Simulation summary

| formula | system | method | remark | formation energy (charge 0, as two hydroxyls) [eV] | formation energy (charge 0, as a whole molecule) [eV] |
|---|---|---|---|---|---|
| one added water molecule (whole or as two hydroxyls) in amorphous InGaZnO4 of low density (5.53 g/cm³) | mean over sites beside voids, Fermi level at the conduction band minimum, against water vapour | HISS | a learned potential made the glass; not checked against measurements, and a related check on crystals missed; without dispersion | -1.23 | -0.78 |